Computed values

Crystal & Symmetry & Case & experiment & Functional & Remark & Result \\
\hline
Ti$_{2}$InN MAX phase & - & (11$\bar{2}$0) face, 6.1 Å slab & - & r2SCAN+SOC & doubtful: it includes the strain energy of another functional's geometry & surface formation energy 1.86 J m-2 \\
HfGe$_{3}$O$_{8}$ & P2/m, #10 & neutral oxygen vacancy (site 1 of 4), 48-atom supercell, elemental reference states & - & DFT-PBEsol & - & ΔE$_{f}$ 4.64 eV \\
YScAl$_{2}$O$_{6}$ & Pmn2$_{1}$, #31 & - & - & DFT-PBEsol & - & polycrystalline P-wave velocity 8.731 km s⁻¹; v$_{t}$ (polycrystal) 4.954 km s⁻¹; Debye temperature derived from elastic moduli 768.3 K \\
Be$_{2}$La$_{2}$O$_{5}$ & C2/c, #15 & - & - & DFT-HSE06 & - & unit-cell parameter a 7.532 Å; lattice parameter b 7.326 Å; unit cell dimension c 7.408 Å \\
Ca$_{2}$Zn$_{4}$Ga$_{3}$Al & C222, #21 & lead atom occupying a gallium lattice site (5-fold site), 1 in every 9 substituted & - & DFT-r2SCAN & - & density of electronic states g(E) within roughly 0.4 eV on either side of the Fermi level 0.300 states/eV per atom \\
Sc3Pt2Au & P4/mmm & - & - & HISS & - & density of electronic states g(E) within roughly 0.4 eV on either side of the Fermi level 0.403 states/eV per atom \\
TiRhAs & F$\bar{4}$3m, #216 & (110) face, 6.2 Å slab & - & MS2 & doubtful: it includes the strain energy of another functional's geometry & surface formation energy 1.93 J m-2 \\
Ta$_{4}$SnC$_{2}$P & P$\bar{6}$m2, #187 & - & - & PET-MAD-S 1.6 (machine-learned potential) & without LO-TO splitting & ω$_{max}$(Γ) 567 1/cm \\
CoCuAl$_{2}$ & Fm$\bar{3}$m, #225 & (110) face, 4.1 Å slab & - & DFT-PBEsol & - & density of electronic states g(E) within roughly 0.2 eV on either side of the Fermi level 0.869 states/eV per atom \\
alpha-cristobalite SiO2 & P41212 & (001) surface, 10.6 Å film & SiO2 (amorphous): electron affinity 0.9 eV (300 K, approximate) & DFT-PBEsol & - & electron affinity 4.39 eV \\
MnB & Cmcm, #63 & - & - & PBEsol+DMFT & - & maximum dynamically screened moment of a d shell in the paramagnetic state 1.258 Bohr magnetons; instantaneous d-shell moment (maximum over sites) 2.247 Bohr magnetons; ratio of the quasiparticle effective mass to the band mass 3.123 \\
Y$_{2}$Mn$_{2}$ReNiSi$_{4}$ & I$\bar{4}$, #82 & - & - & DFT-PBEsol & doubtful & net spin moment 0.28 Bohr magnetons per atom \\
GaS & R$\bar{3}$m, #166 & cadmium atom occupying a gallium lattice site, 1 in every 14 substituted & - & rMS-RPBEl & doubtful: it includes the strain energy of another functional's geometry & substitutional energy 1.37 eV \\
Nb$_{5}$Ge$_{3}$ & Fmmm, #69 & iridium atom occupying a germanium lattice site (10-fold site), 1 in every 12 substituted & - & DFT-r2SCAN & - & density of electronic states g(E) within roughly 0.4 eV on either side of the Fermi level 0.433 states/eV per atom \\
Mn$_{4}$FeAl$_{5}$ & P4/mmm, #123 & (110) face, 7.9 Å slab & - & DFT-r2SCAN & doubtful: it includes the strain energy of another functional's geometry & surface formation energy 1.73 J m-2 \\
orpiment (As$_{2}$S$_{3}$) & - & antimony atom occupying an arsenic lattice site (site 2 of 2), 1 in every 16 substituted & - & MACE-MPA-0+D3(BJ) (machine-learned potential) & doubtful: it relaxed to a cell whose proportions differ from the given one's by over 8% & substitutional energy -0.24 eV \\
rock salt ZrN & - & (001) face, 9.1 Å slab & - & MVS & - & density of electronic states g(E) within roughly 0.2 eV on either side of the Fermi level 0.398 states/eV per atom \\
MgSnP$_{2}$O$_{8}$ & C2/m, #12 & - & - & DFT-HSE06 & - & calculated E$_{g}$ 4.92 eV \\
ZnPbSi & F-43m & - & - & DFT-r2SCAN & - & volume per atom 23.6 Å^3/atom \\
NaAgC$_{2}$ & P4/mmm, #123 & (110) face, 7.9 Å slab & - & PBEsol+D3(BJ) & - & electron affinity 3.63 eV \\
Sc$_{3}$PtC & Imma, #74 & neutral scandium vacancy (13-fold site), 30 atoms/cell & - & r2SCAN+SOC & doubtful: a label or description may not fit the structure that was computed & density of electronic states g(E) within roughly 0.4 eV on either side of the Fermi level 0.655 states/eV per atom \\
CaAu$_{10}$Cu$_{2}$ & P$\bar{1}$, #2 & neutral nitrogen interstitial, 26 atoms/cell & - & DFT-r2SCAN & - & density of electronic states g(E) within roughly 0.4 eV on either side of the Fermi level 0.291 states/eV per atom \\
ScAgGa & P$\bar{6}$m2, #187 & neutral scandium vacancy, 36 atoms/cell & - & DFT-r2SCAN & - & average outward displacement of the defect's nearest neighbors -0.027 Å; largest displacement magnitude among host-lattice atoms 0.142 Å \\
PdNb$_{2}$S$_{2}$Se$_{4}$ & C2/m, #12 & neutral sulfur antisite on the selenium site (next to 2 Nb and 1 Pd), 27 atoms/cell & - & DFT-r2SCAN & - & density of electronic states g(E) within roughly 0.4 eV on either side of the Fermi level 0.171 states/eV per atom \\